Simulation summary

| Compound | Space group | System | Method | Remark | Result |
|---|---|---|---|---|---|
| bond scission of adsorbed SiH<sub>3</sub> that gives SiH<sub>2</sub>* and H* on molybdenum (111) | - | - | harmonic transition-state theory on optB88-vdW//rev-vdW-DF2 | the same calculation in rev-vdW-DF2 missed its lab check on barriers | log10(k<sub>f</sub>/s⁻¹) at 200 °C 10.6; log10(k<sub>f</sub>/s⁻¹) at 300 °C 11.0; log10(k<sub>f</sub>/s⁻¹) at 400 °C 11.4; log₁₀(k_−1/s⁻¹), reverse step, per site with θ = 1 for each reacting adsorbate, T = 300 °C 8.3 |
| +2 charge state of the peroxide created when holes self-trap in amorphous InGaZnO<sub>4</sub> with its density lowered to 5.24 g/cm³ | - | charge +2, as a peroxide ion, with O bonded to Zn at 2.12 Å, Zn at 2.17 Å, In at 2.34 Å, and O bonded to Ga at 1.86 Å, Zn at 1.97 Å | r2SCAN | a learned potential made the glass; the holes would rather be in the valence band | O–O bond length 1.495 Å; highest harmonic vibrational frequency of the defect atoms (host fixed) 837 cm^-1; mean Bader charge on those oxygen atoms -0.70 e |
| the gas-phase dissociation CCl2BrI⁺ → CClBrI⁺ + Cl | - | - | ωB97M-V//ωB97X-D3(BJ) | not checked against measurements; the ion is at best metastable | dissociation energy D_0 1.05 eV |
| bare TiN(100) surface | - | bis(ethylcyclopentadienyl)ruthenium adsorbed on a full inhibitor layer of trichloro(propyl)silane (bound by Si(nPr)Cl3 → SiC3H7Cl2* + Cl*; 1.7 per nm²), cell footprint 1.78 nm², gas pressure set to 10 Pa | transition-state theory on optB88-vdW//r2SCAN+rVV10 | not checked against measurements; with estimated vibrations | log₁₀ of the equilibrium fractional surface coverage of the undissociated molecule at 250 °C, reactions excluded -4.5 |
| SrPdGe<sub>3</sub> | No. 107 | DFT-r2SCAN optimised crystal structure | HSE06 | - | a-axis ρ₀λ figure of merit in the constant-mean-free-path approximation 13.5 ×10⁻¹⁶ Ω m²; ρ₀λ product along c (constant mean free path approximation) 21.3 ×10⁻¹⁶ Ω m²; resistivity times electron mean free path (same λ for all states, from the directional mean of the conductivity) 15.4 ×10⁻¹⁶ Ω m² |
| RuO<sub>4</sub>* → RuO<sub>3</sub>* + O* on Ru(0001) already carrying 5.9 × 10¹⁴ NH/cm² | - | slab area 1.02 × 10⁻¹⁴ cm² per cell | harmonic transition-state theory on r2SCAN+rVV10//rev-vdW-DF2 | the same calculation in rev-vdW-DF2 missed its lab check on clean surfaces' barriers; an adsorbed state may be short-lived; may be too fast, as any rise to the separated fragments isn't counted | log10(k<sub>f</sub>/s⁻¹) at 200 °C 12.9; log10(k<sub>f</sub>/s⁻¹) at 300 °C 12.9; log10(k<sub>f</sub>/s⁻¹) at 400 °C 12.9 |
| gaseous CuMe⁻ | - | doublet, anion of: methylcopper | ωB97X-D3(BJ) | - | q<sub>Hirshfeld</sub>(Cu) -0.48 e; Hirshfeld charge of the methyl ligand -0.51 e; Hirshfeld spin on Cu 0.87; Hirshfeld spin population ρ<sub>s</sub>(CH₃) 0.13 |
| AlMe2Cl adsorbed on bare AlN(10-10) | - | coverage 1.08 per nm², intact | r2SCAN+rVV10 | not checked against measurements; at best metastable, as a reacted form is lower in r2SCAN+rVV10 | adsorption energy referenced to half a gas-phase [AlMe2Cl]2 molecule -2.76 eV |
| aqueous cleavage of the Si-Si bond of Si(AsH2)(SiH3)(OH)-SiH3 (a cluster model of silicon with arsenic) by HF | - | microsolvated by 3 extra waters, 1 mol/L etchant, associative route | ωB97M-V/SMD//B3LYP-D4 | this method missed its lab check | gas-phase electronic contribution to the activation free energy at 25 °C 73.1 kJ/mol; continuum solvation contribution to ΔG‡ at 25 °C -37.7 kJ/mol; ΔZPVE term in ΔG‡ (25 °C) 6.2 kJ/mol; thermal enthalpy term ΔH‡_therm of the Gibbs energy of activation at 25 °C -0.6 kJ/mol; −TΔ‡S (25 °C) 53.5 kJ/mol |
| gas-phase dissociative ionization e⁻ + BH(NHMe)2 → BH(NHMe)⁺ + NHMe + 2 e⁻ | - | - | PBE0-D3(BJ)//ωB97X-D3(BJ) | not checked against measurements | thermochemical threshold E<sub>th</sub>(0 K) 11.85 eV |
| hafnium silicate | No. 141 | boron-on-silicon substitution, charge 0, spin 1/2, about Cs symmetry, nucleus: Hf with 8 O at 2.08 to 2.37 Å, 2.37 Å from the atom with the most spin | DD-PBE0 on HSE06 geometries | the isotropic part lacks core polarization | isotropic component of the ¹⁷⁷Hf hyperfine tensor -9.98 MHz; axial part (A∥ − A<sub>iso</sub>)/2 of the ¹⁷⁷Hf hyperfine tensor -0.50 MHz |
| SiMe2(NMe2)2 adsorbed on β-Si3N4(0001) with 6.0 F and 6.0 NH per nm² | - | adsorbed without dissociation, 0.67/nm² | rev-vdW-DF2//r2SCAN+rVV10 | not checked against measurements | E<sub>ads</sub> (negative for stable adsorption) -0.42 eV |
| SiH3OCH(CH2N(CH3)2)(CH3) adsorbed on Ni-terminated δ-Ni2Si(100) (axes b < a < c) | - | - | RPBE//rev-vdW-DF2 | the same calculation in rev-vdW-DF2 missed its lab check; some starts fell apart, so it may be short-lived | adsorption energy (negative values indicate binding) -1.48 eV; formation energy against CH<sub>4</sub>(g), NH<sub>3</sub>(g), H<sub>2</sub>O(g), SiH<sub>4</sub>(g) and H<sub>2</sub>(g) 3.78 eV |
| wurtzite GaN | P63mc | Sn on Ga's site next to a vacancy of Ga, charge -1, spin 1/2, about C1 symmetry, nucleus: Ga with 4 N at 1.92 to 1.96 Å, 1.92 Å from the atom with the most spin, the higher in isotropic coupling's size of 2 such | r2SCAN on HSE06 geometries | - | e²qQ/h for ⁶⁹Ga 12.0 MHz; N↑ − N↓ in the atom's Voronoi cell -0.006 electrons |
| gaseous Y(EtCp) | - | name: (ethylcyclopentadienyl)yttrium | binary-encounter-Bethe (BEB) theory on Hartree-Fock orbitals with an ωB97M-V threshold | not checked against measurements; Hartree-Fock's electronic state may differ from DFT's; a ground state's spin is unsure | electron collisional ionisation rate coefficient in a Maxwellian plasma with kT_e = 2 eV 5.9e-15 m³/s; electron collisional ionisation rate coefficient in a Maxwellian plasma with kT_e = 3 eV 2.1e-14 m³/s; electron collisional ionisation rate coefficient in a Maxwellian plasma with kT_e = 5 eV 6.8e-14 m³/s; electron collisional ionisation rate coefficient in a Maxwellian plasma with kT_e = 10 eV 2.2e-13 m³/s |
| isolated Cr atom on defective free-standing ML 1T-PtSe<sub>2</sub> (one V_Se, upper Se sublayer) | - | - | RPBE on r2SCAN+rVV10 geometries | the same calculation in r2SCAN+rVV10 missed its lab check | saddle-point energy for passing through, measured from the free-atom limit -0.98 eV; energy change from an adatom on the pristine sheet to the transition state for crossing the sheet 0.15 eV |